DFT results

At the r2SCAN+U shifted to the HSE06 gap level, K2Cu2NiF6 (C2/m) shows an onset of direct absorption at 1 per μm of 3.63 eV, a calculated onset above band gap of 0.47 eV, an onset of direct absorption at 10 per μm of 4.19 eV, a direct absorption at 589 nm of 0.00 per μm and an efficiency of an ideal solar cell 0.5 μm thick by direct absorption of 1.2 %.
According to r2SCAN shifted to the HSE06 gap, TlAcNb2O7 (P4/mmm) has an onset of direct absorption at 1 per μm of 4.37 eV, a calculated onset above band gap of 1.27 eV, an onset of direct absorption at 10 per μm of 5.12 eV, a direct absorption at 589 nm of 0.00 per μm and an efficiency of an ideal solar cell 0.5 μm thick by direct absorption of 0.4 %.
At the r2SCAN shifted to the HSE06 gap level, AcBeH5 (R-3c) shows an onset of direct absorption at 1 per μm of 3.72 eV, a calculated onset above band gap of 0.66 eV, an onset of direct absorption at 10 per μm of 4.15 eV, a direct absorption at 589 nm of 0.00 per μm and an efficiency of an ideal solar cell 0.5 μm thick by direct absorption of 0.4 %.
According to r2SCAN shifted to the HSE06 gap, Rb6Ge2O7 (P2_1/c) has an onset of direct absorption at 1 per μm of 5.21 eV, a calculated onset above band gap of 0.62 eV, an onset of direct absorption at 10 per μm of 5.89 eV, a direct absorption at 589 nm of 0.00 per μm and an efficiency of an ideal solar cell 0.5 μm thick by direct absorption of 0.0 %.
At the r2SCAN+rVV10 shifted to the HSE06 gap level, U2O3Cl4 (C2/m) shows an onset of direct absorption at 1 per μm of 3.43 eV, a calculated onset above band gap of 0.05 eV, an onset of direct absorption at 10 per μm of 4.64 eV, a direct absorption at 589 nm of 0.00 per μm and an efficiency of an ideal solar cell 0.5 μm thick by direct absorption of 1.2 %.
According to r2SCAN+rVV10 shifted to the HSE06 gap, RbSbP2S6 (P2_1) has an onset of direct absorption at 1 per μm of 3.33 eV, a calculated onset above band gap of 0.20 eV, an onset of direct absorption at 10 per μm of 3.54 eV, a direct absorption at 589 nm of 0.00 per μm and an efficiency of an ideal solar cell 0.5 μm thick by direct absorption of 2.1 %.
At the r2SCAN+rVV10 shifted to the HSE06 gap level, C20H16N4O16Pr2 (P-1) (remark: 4f levels left out) shows an onset of direct absorption at 1 per μm of 4.40 eV, a calculated onset above band gap of 0.02 eV, an onset of direct absorption at 10 per μm of 4.47 eV, a direct absorption at 589 nm of 0.00 per μm and an efficiency of an ideal solar cell 0.5 μm thick by direct absorption of 0.0 %.
At the r2SCAN shifted to the HSE06 gap level, RbLi2AsS4 (I-42m) shows an onset of direct absorption at 1 per μm of 3.73 eV, a calculated onset above band gap of 0.70 eV, an onset of direct absorption at 10 per μm of 4.27 eV, a direct absorption at 589 nm of 0.00 per μm and an efficiency of an ideal solar cell 0.5 μm thick by direct absorption of 0.9 %.
According to r2SCAN+rVV10 shifted to the HSE06 gap, Hg3GeS2F6 (P-3m1) has an onset of direct absorption at 1 per μm of 4.56 eV, a calculated onset above band gap of 0.35 eV, an onset of direct absorption at 10 per μm of 4.91 eV, a direct absorption at 589 nm of 0.00 per μm and an efficiency of an ideal solar cell 0.5 μm thick by direct absorption of 0.0 %.
According to r2SCAN shifted to the HSE06 gap, YInTeO6 (P-31c) has an onset of direct absorption at 1 per μm of 5.02 eV, a calculated onset above band gap of 0.29 eV, an onset of direct absorption at 10 per μm of 5.84 eV, a direct absorption at 589 nm of 0.00 per μm and an efficiency of an ideal solar cell 0.5 μm thick by direct absorption of 0.0 %.
According to r2SCAN+rVV10 shifted to the HSE06 gap, KNa2Ag2Br5 (C2/m) has an onset of direct absorption at 1 per μm of 4.29 eV, a calculated onset above band gap of 0.69 eV, an onset of direct absorption at 10 per μm of 5.10 eV, a direct absorption at 589 nm of 0.00 per μm and an efficiency of an ideal solar cell 0.5 μm thick by direct absorption of 0.0 %.
At the r2SCAN shifted to the HSE06 gap level, LuAlO3 (I4/mcm) shows an onset of direct absorption at 1 per μm of 6.46 eV, a calculated onset above band gap of 0.78 eV, an onset of direct absorption at 10 per μm of 7.07 eV, a direct absorption at 589 nm of 0.00 per μm and an efficiency of an ideal solar cell 0.5 μm thick by direct absorption of 0.0 %.